Computed values

Q: What does PBE0-D3(BJ) give for gaseous AlEt3(NMe3)?
A: The Al-C internuclear separation (center-ligand) is 1.994 Å, the Al-N internuclear separation (center-ligand) is 2.085 Å, the central Al atomic charge from intrinsic atomic orbitals is 0.99 e and the central-atom Al charge from Bader charge analysis is 2.33 e.

Q: What does PBEsol ΔSCF on r²SCAN+rVV10 geometries give for a surface O atom (bonded to 3 Al; accepting an H bond from O; 2.9 Å below the adsorbate-free surface's top heavy atom) beside intact adsorbed AlCl3 on amorphous Al2O3 with 7.2 OH groups/nm² (θ = 0.90 nm⁻²) (remark: its lab check passed, but had no case like this; one small patch, and a learned potential made the glass; the surface is metastable, as it has a lower form; a bond of the surface opens)?
A: The E_B(O 1s) (adsorbate-free surface E_vac = 0, calibrated to one experimental line) is 536.00 eV and the ΔE_B(O 1s) relative to the substrate line is -0.05 eV.

Q: What does DFT (r2SCAN) give for the fcc Rh Σ3(111)[1-10] symmetric tilt GB (coherent twin) with P solute (substitutional at Rh site, 3.2 solute atoms/nm²)?
A: The shortest phosphorus-rhodium distance is 2.51 Å, the QTAIM (Bader) atomic charge of the P solute is -0.10 e and the grain boundary expansion relative to the clean boundary, measured along the boundary normal is -0.03 Å.

Q: What does ωB97M-V//ωB97X-D3(BJ) give for the gas-phase dissociative electron attachment e⁻ + SeBr2 → SeBr + Br⁻ (remark: not checked against measurements)?
A: The E_th (thermochemical, 0 K) is -1.34 eV.

Q: What does HSE06 on r²SCAN+rVV10 geometries give for polar orthorhombic (space group No. 29) Hf0.5Zr0.5O2 co-substituted with Gd (6.25% of cation sites) and Ga (6.25% of cation sites) plus compensating O-site vacancies (3.12% of O sites) (zero pressure, single Hf14Zr14Gd2Ga2O62 SQS realization, uniform (no nucleation or domain walls) switching via Pbcm with through-plane O displacement past the cations) (remark: not checked against measurements; includes an atom's hop to another site)?
A: The ferroelectric switching barrier is 186.3 meV per formula unit.

Q: What does DD-PBE0 give for the F dopant at the O site of amorphous In-Zn-O with cation ratio In:Zn = 2:1 (at the oxygen site bound to zinc at 1.96 and 2.04 Å and to indium at 2.13 and 2.20 Å prior to defect formation) (remark: a learned potential made the glass; not checked against measurements; one site in one model)?
A: The energy change on filling the oxygen vacancy from ½F2 (charge 0 before and +1 after, Fermi level at the conduction band edge, negative if favourable) is -4.28 eV and the energy change on filling the oxygen vacancy from ½F2 (charge +2 before and +1 after, Fermi level at the conduction band edge, negative if favourable) is -4.21 eV.

Q: What does B2GP-PLYP-D3(BJ)//ωB97X-D3(BJ) give for dissociative electron attachment to gas-phase ZnCl2(AsH3) giving ZnCl(AsH3)⁻ (a weakly bound complex of fragments) + Cl (remark: not checked against measurements)?
A: The E_th (thermochemical, 0 K) is 2.37 eV.

Q: What does transition-state theory on CCSD(T)//PBE0-D3(BJ) give for the gas-phase reaction ZrH4 + H2S → ZrH3(SH) + H2 (remark: not checked against measurements; the reactants first form a complex; the barrier from the reactants' complex may be much higher; at the collision or kT/h limit)?
A: The log10 of the pseudo-first-order rate coefficient (s⁻¹) at 200 °C under 100 Pa of the co-reactant is 6.9.

Q: What does HSE06 on r²SCAN+rVV10 geometries give for titanium-doped tetragonal-phase Hf0.5Zr0.5O2 (P42/nmc), doping level 6.25% of cation sites (film constrained in plane to the (001) net of the polar phase, biaxially strained by -2%, own lowest-energy orientation, alloy modeled by one Hf15Zr15Ti2O64 SQS) (remark: the same calculation in r2SCAN+rVV10 missed its lab check)?
A: The energy relative to the polar o-phase (Pca2_1) film is 37.6 meV per formula unit.

Q: What does PBEsol + Boltzmann transport with a constant mean free path give for Li2PtSb (space group F-43m) (r2SCAN-relaxed structure) (remark: not checked against measurements)?
A: The transverse Lorentz-force magnetoresistance Δρ/ρ (mean over three axes, B × MFP = 100 T nm) is 0.58 %, the transverse Lorentz-force magnetoresistance Δρ/ρ (mean over three axes, B × MFP = 1000 T nm) is 19 %, the orbital Δρ/ρ (B ∥ I, three-axis average, Bℓ = 100 T nm) is 0.61 % and the orbital Δρ/ρ (B ∥ I, three-axis average, Bℓ = 1000 T nm) is 17 %.

Task: estimate the DFT (r2SCAN) result for polar orthorhombic (space group No. 29) Hf0.5Zr0.5O2 co-substituted with Y (12.5% of cation sites) and Ti (6.25% of cation sites) plus compensating O-site vacancies (3.12% of O sites) (zero stress, single Hf13Zr13Y4Ti2O62 SQS, single domain, axis 1 ∥ long axis, axis 3 ∥ P (fluorite reference)) (remark: not checked against measurements).
Answer: stiffness coefficient C11 343 GPa, stiffness coefficient C22 388 GPa, stiffness coefficient C33 390 GPa, stiffness coefficient C23 128 GPa, stiffness coefficient C13 105 GPa and stiffness coefficient C12 136 GPa

Task: estimate the harmonic transition-state theory on RPBE//rev-vdW-DF2 result for the reaction SiCl2I* → SiClI* + Cl* on Si-terminated ZrSi2(021) (axes c < a < b) (remark: the barrier may be too low, as DFT didn't follow the whole path).
Answer: log10 of the rate constant of the forward reaction in s⁻¹ at 200 °C 8.2, log10 of the rate constant of the forward reaction in s⁻¹ at 300 °C 8.9, log10 of the rate constant of the forward reaction in s⁻¹ at 400 °C 9.4 and log10 of the reverse reaction rate per site in s⁻¹ at unit coverages and 300 °C 2.6

Q: What does RPBE + defect scattering theory give for an O interstitial in RuSi (space group Pm-3m) (remark: not checked against measurements; may not be converged with the cell's size)?
A: The residual resistivity per atomic percent in the dilute limit is 11.3 μΩ cm per at.%.

Q: What does harmonic transition-state theory on r²SCAN+rVV10//rev-vdW-DF2 give for the reaction H2* → 2 H* on Mo/Si-terminated tetragonal MoSi2(110) (remark: the same calculation in rev-vdW-DF2 missed its lab check on barriers)?
A: The log10 of the rate constant of the forward reaction in s⁻¹ at 200 °C is 10.4, the log10 of the rate constant of the forward reaction in s⁻¹ at 300 °C is 10.9, the log10 of the rate constant of the forward reaction in s⁻¹ at 400 °C is 11.2, the log10 of the reverse reaction rate per site in s⁻¹ at unit coverages and 300 °C is 11.7 and the log10 of the reaction probability per gas-surface collision at 300 °C is 0.0.

Task: estimate the ωB97M-V//ωB97X-D3(BJ) result for gaseous Mo(CO)4(NMe3) (name: tetracarbonyl(trimethylamine)molybdenum).
Answer: E(cation//rearranged cation) − E(cation//neutral) -0.40 eV and anion relaxation energy (E_relaxed − E_neutral geometry) -0.23 eV

Q: What does scalar-relativistic r²SCAN give for a single gas-phase pair of neutral Sc and I atoms (lowest state identified, spin-unrestricted SCF)?
A: The N↑ − N↓ at 0.9 Å separation is 0.00, the N↑ − N↓ at 1 Å separation is 0.00, the N↑ − N↓ at 1.1 Å separation is 4, the N↑ − N↓ at 1.2 Å separation is 4, the N↑ − N↓ at 1.3 Å separation is 2 and the N↑ − N↓ at 1.4 Å separation is 2.

Task: estimate the r²SCAN ΔSCF on r²SCAN+rVV10 geometries result for a C atom (in C2H5; bonded to 3 H and C) of reacted C2H4 (turned into C2H5 (with H from the slab, on Si)) on hydrogen-passivated Si(111) surface with one H per outermost Si atom (θ = 0.87 nm⁻²) (remark: not checked against measurements; other products may be lower).
Answer: C 1s core-level shift (CLS) from the line of C with bonds to 2 H and to C in gas-phase C2H4 -1.44 eV, initial-state contribution to the C 1s core-level shift relative to C bonded to 2 H and C in gas-phase C2H4 0.14 eV and final-state contribution to the C 1s core-level shift relative to C bonded to 2 H and C in gas-phase C2H4 -1.58 eV

Task: estimate the HSE06 (relaxed in HSE06) + transition-state theory with r²SCAN prefactors result for V_O in amorphous Ga-Zn-O (Ga:Zn = 2:1 at. ratio) (168-atom model no. 2) (remark: a learned potential made the glass; not checked against measurements).
Answer: log₁₀(D / cm² s⁻¹) in charge state +2 at 100 °C -22.1, log₁₀(D / cm² s⁻¹) in charge state +2 at 200 °C -17.5, log₁₀(D / cm² s⁻¹) in charge state +2 at 300 °C -14.4 and log₁₀(D / cm² s⁻¹) in charge state +2 at 400 °C -12.3

Task: estimate the LAK on r²SCAN geometries result for a Zn atom (neighbours O at 1.96, 1.98 and 2.03 Å; nearest metal Ga at 2.77 Å; 1.81 Å from the defect) at an O vacancy (charge +1; the missing O was bonded to 1 Ga and 2 Zn; nearest metals Ga at 1.5 Å, Zn at 1.8 Å, Zn at 2.1 Å, Zn at 3.4 Å and Ga at 3.6 Å) in amorphous InGaZnO4 with a low mass density of 5.24 g cm⁻³ (remark: not checked against measurements; a learned potential made the glass; the isotropic part lacks core polarization; this form is never the stable one in HSE06).
Answer: Fermi contact term a_iso for ⁶⁷Zn 322 MHz, zinc-67 principal hyperfine parameter A of smallest magnitude 311 MHz, intermediate-magnitude ⁶⁷Zn A-tensor principal component 312 MHz and ⁶⁷Zn hyperfine tensor eigenvalue of greatest magnitude 343 MHz

Q: What does harmonic transition-state theory on RPBE//rev-vdW-DF2 give for the reaction TiCpCl3* + SiH3* → TiCpCl2* + SiH3Cl* on Si-terminated TiSi(210) (axes b < c < a)?
A: The base-10 logarithm of the per-site forward rate constant in s⁻¹ at 200 °C and unit coverages is 9.9, the base-10 logarithm of the per-site forward rate constant in s⁻¹ at 300 °C and unit coverages is 10.3, the base-10 logarithm of the per-site forward rate constant in s⁻¹ at 400 °C and unit coverages is 10.6 and the log10 of the reverse reaction rate per site in s⁻¹ at unit coverages and 300 °C is 8.4.

Task: estimate the RPBE//rev-vdW-DF2 result for Ir(EtCp)(cod) adsorbed on Ir(111) precovered with 5.6 NH per nm² (1.61 nm² cell, cod: 1,5-cyclooctadiene) (remark: the same calculation in rev-vdW-DF2 missed its lab check on clean surfaces; the layer has a lower arrangement that the search missed; the search may have missed a lower arrangement of the layer; it binds differently on the clean surface).
Answer: adsorption energy difference from the bare surface (positive if weaker) 0.21 eV

Task: estimate the PBE0-D3(BJ)//ωB97X-D3(BJ) result for the product complex of the gas-phase ligand exchange Ir(acac)(CO)2 + AlI3 → IrI(CO)2 + Al(acac)I2 (singlet; acac: acetylacetonate) (remark: not checked against measurements).
Answer: 298 K enthalpy referenced to the isolated reactants -193.5 kJ/mol

Task: estimate the LC-ωPBE-D3(BJ)/SMD//B3LYP-D4 result for the aqueous cleavage of the In-Sb bond of InCl2(H2O)-SbH2 (a cluster model of InSb) by HBr (3 further explicit waters, etchant at 1 mol/L, its parts already together, a path on which the metal first binds the new group) (remark: this method missed its lab check; includes the metal's uptake of water; the metal may hold too few waters).
Answer: ΔG of the product complex vs. separated reactants (25 °C) -3.8 kJ/mol

Task: estimate the DD-PBE0 result for an O vacancy in amorphous In-Ga-Zn oxide (In:Ga:Zn = 3:1:2) (Fermi level at the conduction band minimum, against ½O2) (remark: a learned potential made the glass; not checked against measurements; some of its traps are shallow in r2SCAN, and may ionise in a larger cell).
Answer: formation energy spread (1σ) over sites at charge 0 0.39 eV